Computed values

Task: estimate the r²SCAN result for ScTaPtZn (P4mm).
Answer: lattice constant a 3.273 Å, lattice constant c 6.387 Å, density 11.80 g/cm³ and mean distance to the nearest neighbour 2.787 Å

Q: What does r2SCAN+D3(BJ) give for TaWS2Se2 (P-6m2) (-1.5% equibiaxial strain in (0001))?
A: The lattice constant a is 3.262 Å, the lattice constant c is 12.68 Å, the density is 8.344 g/cm³, the mean distance to the nearest neighbour is 2.488 Å, the shortest distance from W to its first shell of neighbours is 2.523 Å and the longest distance from W to its first shell of neighbours is 2.523 Å.

Task: estimate the r²SCAN result for Ta4VCN4 (Cm) (-3% uniaxial strain along [001]).
Answer: lattice constant a 12.49 Å, lattice constant b 2.963 Å, lattice constant c 5.642 Å, density 13.46 g/cm³, mean distance to the nearest neighbour 2.147 Å and shortest distance from C to its first shell of neighbours 2.138 Å

Task: estimate the PBE+D3(BJ) result for HfPt2Se6 (P-3m1) (uniaxial strain ε = +0.5% along [1-100]).
Answer: lattice constant a 3.748 Å, lattice constant c 16.01 Å, density 8.918 g/cm³, mean distance to the nearest neighbour 2.568 Å, shortest distance from Hf to its first shell of neighbours 2.675 Å and longest distance from Hf to its first shell of neighbours 2.679 Å

Q: What does GGA-PBEsol give for In2GaAs3 (P3m1)?
A: The lattice constant a is 4.207 Å, the lattice constant c is 10.34 Å, the density is 5.495 g/cm³ and the mean distance to the nearest neighbour is 2.543 Å.

Task: estimate the GGA-PBE result for Co3Ni2Si10 (I4/mmm) (-0.8% equibiaxial strain in (110)).
Answer: lattice constant a 3.803 Å, lattice constant c 26.69 Å, density 4.947 g/cm³, mean distance to the nearest neighbour 2.311 Å, shortest distance from Co to its first shell of neighbours 2.296 Å and longest distance from Co to its first shell of neighbours 2.332 Å

Task: estimate the GGA-PBE result for SnSiC2 (P63mc) (-1.5% uniaxial strain along [0001]).
Answer: lattice constant a 3.349 Å, lattice constant c 10.88 Å, density 5.368 g/cm³, mean distance to the nearest neighbour 1.957 Å, shortest distance from C to its first shell of neighbours 1.854 Å and longest distance from C to its first shell of neighbours 2.191 Å

Task: estimate the GGA-PBEsol result for Rh2CdSn (Fm-3m).
Answer: lattice constant a 6.364 Å, density 11.26 g/cm³, mean distance to the nearest neighbour 2.756 Å, shortest distance from Rh to its first shell of neighbours 2.756 Å and longest distance from Rh to its first shell of neighbours 2.756 Å

Task: estimate the GGA-PBEsol result for ordered Al0.75In0.25 (I4/mmm).
Answer: lattice constant a 4.231 Å, lattice constant c 8.328 Å, density 4.361 g/cm³, mean distance to the nearest neighbour 2.968 Å, shortest distance from Al to its first shell of neighbours 2.968 Å and longest distance from Al to its first shell of neighbours 2.992 Å

Q: What does GGA-PBEsol give for Na4AsF (R-3m)?
A: The lattice constant a is 5.000 Å, the lattice constant c is 16.86 Å, the density is 2.538 g/cm³ and the mean distance to the nearest neighbour is 2.524 Å.

Task: estimate the GGA-PBEsol result for NbCoCu (Imma) (uniaxial strain ε = -2.4% along [001]).
Answer: lattice constant a 4.744 Å, lattice constant b 4.860 Å, lattice constant c 6.593 Å, density 9.412 g/cm³, mean distance to the nearest neighbour 2.486 Å and shortest distance from Cu to its first shell of neighbours 2.366 Å

Task: estimate the PBE+U result for Li4EuLu3Sn4 (P6_3mc).
Answer: lattice constant a 9.442 Å and lattice constant c 7.244 Å

Task: estimate the GGA-PBE result for Ge3SSeTe (Cm) (uniaxial strain ε = +1.6% along [001]).
Answer: lattice constant a 17.64 Å, lattice constant b 3.988 Å, lattice constant c 4.346 Å, density 5.010 g/cm³, mean distance to the nearest neighbour 2.613 Å and shortest distance from S to its first shell of neighbours 2.489 Å

Q: What does GGA-PBE give for MgCd2ZnS4 (Pmmm) (under an applied pressure of 3 GPa)?
A: The lattice constant a is 3.742 Å, the lattice constant b is 5.291 Å, the lattice constant c is 7.476 Å, the density is 4.967 g/cm³ and the mean distance to the nearest neighbour is 2.629 Å.

Q: What does r²SCAN give for RbAgIn2Br8 (P-1)?
A: The lattice constant a is 6.895 Å, the lattice constant b is 7.406 Å, the lattice constant c is 7.632 Å, the density is 4.648 g/cm³, the mean distance to the nearest neighbour is 2.720 Å and the shortest distance from In to its first shell of neighbours is 2.585 Å.

Task: estimate the GGA-PBEsol result for LuScGa2O6 (P-3m1).
Answer: lattice constant a 3.352 Å, lattice constant c 11.66 Å, density 6.664 g/cm³ and mean distance to the nearest neighbour 1.979 Å

Q: What does GGA-PBE give for RuCo2Si6 (P-3m1)?
A: The lattice constant a is 3.804 Å, the lattice constant c is 9.743 Å, the density is 5.269 g/cm³ and the mean distance to the nearest neighbour is 2.308 Å.

Task: estimate the PBE+U result for Cu3CrF7 (C2/c).
Answer: lattice constant a 11.47 Å, lattice constant b 7.804 Å, lattice constant c 7.789 Å and β of the conventional cell 117.8 °

In experiments on Be2Ta3 (P4/mbm), a = 6.5, c = 3.32 Å (U3Si2 type) and the density is 13.27 g/cm³ (X-ray density).
Task: estimate the GGA-PBEsol result for Be2Ta3 (P4/mbm).
Answer: lattice constant a 6.455 Å, lattice constant c 3.311 Å, density 13.50 g/cm³ and mean distance to the nearest neighbour 2.357 Å

Task: estimate the PBE+D3(BJ) result for SbVSe4 (P-6m2).
Answer: lattice constant a 3.465 Å, lattice constant c 12.85 Å, density 6.072 g/cm³ and mean distance to the nearest neighbour 2.654 Å

Q: What does DFT-LDA give for Cd3ZnTe2Se2 (Cmm2)?
A: The lattice constant a is 8.628 Å, the lattice constant b is 8.691 Å, the lattice constant c is 6.098 Å, the density is 5.924 g/cm³, the mean distance to the nearest neighbour is 2.558 Å and the shortest distance from Cd to its first shell of neighbours is 2.629 Å.

Task: estimate the GGA-PBEsol result for HfGeSi2O8 (I-4m2).
Answer: lattice constant a 6.360 Å, lattice constant c 5.994 Å, density 5.963 g/cm³, mean distance to the nearest neighbour 1.699 Å, shortest distance from O to its first shell of neighbours 1.621 Å and longest distance from O to its first shell of neighbours 1.651 Å

Task: estimate the GGA-PBE result for YLuO3 (R32) (-2% biaxial strain in the (11-20) plane).
Answer: lattice constant a 5.684 Å, lattice constant c 14.80 Å, density 7.370 g/cm³, mean distance to the nearest neighbour 2.202 Å, shortest distance from O to its first shell of neighbours 2.193 Å and longest distance from O to its first shell of neighbours 2.366 Å

Task: estimate the GGA-PBEsol result for TaNbO5 (Pmc21).
Answer: lattice constant a 3.558 Å, lattice constant b 5.683 Å, lattice constant c 11.97 Å, density 4.854 g/cm³, mean distance to the nearest neighbour 1.855 Å and shortest distance from Ta to its first shell of neighbours 1.815 Å